Simulation summary

1. amorphous phase of In-Ga-Zn-O with 1:1:2 cation stoichiometry, Zn atom (bonded to 4 O at 1.91 to 2.05 Å), defect-free, quenched sample 8: r²SCAN (remark: such values missed their lab check; a learned potential made the glass) quadrupole coupling C_Q of ⁶⁷Zn -21.9 MHz, field-gradient asymmetry η 0.61
2. InGaZnO4 in a low-density amorphous state at 4.75 g/cm³, O atom (bonded to 2 In and 2 Zn; to 2 In and 1 Zn without the defect; 3.04 Å from the defect) at two interstitial H from a split H2 (charge 0; as one H on metal and a hydroxyl; the metals nearest to either H are Zn at 1.6 Å, Ga at 2.5 Å, Zn at 2.5 Å, Ga at 3.2 Å and In at 3.7 Å): HSE06 on r2SCAN geometries (remark: such values missed their lab check; a learned potential made the glass; the sign means little, as η is near 1) quadrupole coupling C_Q of ¹⁷O -2.54 MHz
3. reactant complex (RC) for the ligand-exchange reaction TaH3Br2 + AlH3 → TaH4Br + AlH2Br in the gas phase, singlet: PBE0-D3(BJ)//ωB97X-D3(BJ) (remark: not checked against measurements) enthalpy at 298 K relative to the separated reactants -167.7 kJ/mol
4. bixbyite In2O3 in Ia-3, Ag on In's site, on the In site with 6 O neighbours at a mean 2.18 Å, net spin 0 μB at charge +2 and 1 μB at charge +1: DD-r2SCAN (remark: a lower electronic state was found; from an extrapolated curve; such barriers missed their lab check, and real ones can be far lower) classical capture barrier from the configuration-coordinate curves (electron capture at charge +2) 1.02 eV